{"formula": "silver aluminum disulfide (AgAlS₂)", "sg": "R3̄m, No. 166", "xc": "DFT-PBEsol", "min. optical phonon freq. at Γ (imag. as negative) [cm-1]": 68.19}
{"formula": "MoPt2-type CrNi₂", "xc": "DFT-PBEsol", "min. optical phonon freq. at Γ (imag. as negative) [cm-1]": 192.9}
{"formula": "cadmium silicon diphosphide (CdSiP₂)", "sg": "Pna2₁, No. 33", "xc": "DFT-r2SCAN", "V/N [Å³ per atom]": 21.3}
{"formula": "Br₂I₄Na₂Pt", "sg": "P1̄, No. 2", "xc": "PET-MAD-S 1.6+D3(BJ) (machine-learned potential)", "heat of formation [eV per atom]": -1.06}
{"formula": "AgGaTe₄Zn₂", "sg": "I4̄2m, No. 121", "xc": "SG4", "heat of formation [eV per atom]": -0.27}
{"formula": "AlB₂Ga₂P₅", "sg": "R3m, No. 160", "xc": "PET-OMAD-S (machine-learned potential)", "heat of formation [eV per atom]": -0.22}
{"formula": "Ag₂AuIn", "sg": "I4/mmm, No. 139", "xc": "mBEEF", "heat of formation [eV per atom]": -0.14}
{"formula": "Ge₄MoTi", "sg": "F222, No. 22", "xc": "DFT-PBEsol", "λ": 0.562, "electron mean free path at room temperature [nm]": 3.788}
{"formula": "Br₂Cl₂Li₂Zn", "sg": "Cmmm, No. 65", "xc": "DFT-PBEsol", "average electron effective mass [m0]": 0.52}
{"formula": "CuAl3", "sg": "Pm-3m", "xc": "DFT-HSE06", "density of electronic states g(E) within roughly 0.2 eV on either side of the Fermi level [states/eV per atom]": 0.277, "average electron speed at the Fermi level [10⁵ m/s]": 14.39}
{"formula": "AlN₄Sc₂Y", "sg": "R3̄m, No. 166", "case": "P = 3 GPa", "xc": "r2SCAN+SOC", "V/N [Å³ per atom]": 11.2}
{"formula": "ε-indium sulphide", "case": "under biaxial strain of +1% in the (101̄0) plane", "xc": "DFT-HSE06", "theoretical minimum direct energy gap [eV]": 1.556, "elastic strain energy [meV atom⁻¹]": 1.615, "⟨σ∥⟩ (tension positive) [GPa]": 1.168, "experimental value": "unstrained In2S3 (β, I41/amd): smallest direct gap = 2.03 eV (300 K, optical)"}
{"formula": "AcNaSr₂Te₄", "sg": "P2/m, No. 10", "xc": "DFT-PBEsol", "compression modulus [GPa]": 34}
{"formula": "GeTiZn₂", "sg": "C2/m, No. 12", "xc": "PBEsol+DMFT", "largest persistent d-electron local moment in the paramagnet [Bohr magnetons]": 0.145, "maximum equal-time d-shell moment [Bohr magnetons]": 1.702, "quasiparticle mass enhancement": 1.158}
{"formula": "AlGaY", "sg": "P6̄m2, No. 187", "case": "keeping the YAlSi lattice", "xc": "DFT-r2SCAN", "phonon resistivity ρph perpendicular to c at room temperature [μΩ-cm]": 15.26, "ρc (phonon-limited, 300 K) [μΩ-cm]": 31.21, "λ": 0.357, "electron mean free path at room temperature [nm]": 8.481}
{"formula": "La₂P₂PdPt", "sg": "P6̄m2, No. 187", "case": "under biaxial strain of -2% in the (0001) plane", "xc": "DFT (LDA)", "remark": "doubtful", "elastic strain energy [meV atom⁻¹]": 14.53}